DFT results

C14H16NiO2P2Se4 [P-1] by r2SCAN+rVV10 => average volume of nickel atoms by Bader partitioning 15.3 Å³, average volume of hydrogen atoms by Bader partitioning 6.5 Å³, average volume of carbon atoms by Bader partitioning 11.1 Å³, average volume of phosphorus atoms by Bader partitioning 9.5 Å³, average volume of oxygen atoms by Bader partitioning 15.3 Å³, average volume of selenium atoms by Bader partitioning 33.6 Å³
Cs3Mg2PuBr9 [P-3m1] by r2SCAN+U => average volume of cesium atoms by Bader partitioning 40.1 Å³, average volume of magnesium atoms by Bader partitioning 6.1 Å³, average volume of plutonium atoms by Bader partitioning 24.1 Å³, average volume of bromine atoms by Bader partitioning 40.0 Å³
Zn3AgSr2 [Imm2] by DFT-r2SCAN => average volume of strontium atoms by Bader partitioning 20.8 Å³, average volume of silver atoms by Bader partitioning 31.2 Å³, average volume of zinc atoms by Bader partitioning 26.7 Å³
C11H11F3O4 [C2] by r2SCAN+rVV10 => average volume of carbon atoms by Bader partitioning 8.0 Å³, average volume of hydrogen atoms by Bader partitioning 4.9 Å³, average volume of oxygen atoms by Bader partitioning 15.1 Å³, average volume of fluorine atoms by Bader partitioning 15.4 Å³
Al4Cu4Ba3 [I-43m] by DFT-r2SCAN => average volume of barium atoms by Bader partitioning 28.0 Å³, average volume of copper atoms by Bader partitioning 27.1 Å³, average volume of aluminum atoms by Bader partitioning 16.3 Å³
Mo2Te3Se [Pm] by r2SCAN+rVV10 => average volume of molybdenum atoms by Bader partitioning 14.9 Å³, average volume of tellurium atoms by Bader partitioning 31.7 Å³, average volume of selenium atoms by Bader partitioning 26.1 Å³
Ru2BaSb2 [I4/mmm] by r2SCAN+rVV10 => average volume of barium atoms by Bader partitioning 26.4 Å³, average volume of ruthenium atoms by Bader partitioning 20.9 Å³, average volume of antimony atoms by Bader partitioning 26.0 Å³
NbMn2Pt [P4/mmm] by DFT-r2SCAN => average volume of niobium atoms by Bader partitioning 15.0 Å³, average volume of manganese atoms by Bader partitioning 11.9 Å³, average volume of platinum atoms by Bader partitioning 21.3 Å³